Calculated properties

compound, space group, theory, theoretical band gap [eV]
AgCuF3, P21/c, DFT (r2SCAN), 1.34